| compound | symmetry | system | theory | electronic density of states near the Fermi level (within about 0.2 eV) [states/eV per atom] | strain energy [meV atom⁻¹] | average in-plane stress (tensile positive) [GPa] |
|---|---|---|---|---|---|---|
| W6Mo | Fmmm | -2% biaxial strain in the (010) plane | PBEsol | 0.491 | 23.04 | -12.11 |